Formula & Space group & Method & Result \\
\hline
PbHgTe2 & C2/m & MACE-MPA-0 (machine-learned potential) & formation energy from the elements -0.21 eV/atom \\
CuO4SnZn2 & Pmm2, no. 25 & r2SCAN & formation energy from the elements -1.18 eV/atom \\
ordered Ta1.5Nb1.5Pt & Pmm2, no. 25 & PBEsol & volume 16.9 Å³/atom \\
Pt2S2Se4Sn & P3m1, no. 156 & r2SCAN+D3(BJ) & formation energy from the elements -0.46 eV/atom \\
Cr2MoCo5 & Cmmm & r2SCAN & formation energy from the elements 0.33 eV/atom \\
GaMnRh2 & P4/mmm, no. 123 & WC & calculated energy gap 0.00 eV \\
Hf2Mn3Re & R-3m, no. 166 & r2SCAN & ρ_calc 12.82 g cm⁻³; average nearest-neighbor distance 2.646 angstrom; a-axis lattice constant 5.113 angstrom; c-axis length 12.15 angstrom; ⟨d⟩ from the Re site to its 6 NNs 2.506 angstrom \\
CaHgGe & Pnma & SCAN & R at 589 nm 59.19 %; refractive index at 193 nm 1.025; imaginary part of the refractive index at 193 nm 1.802 \\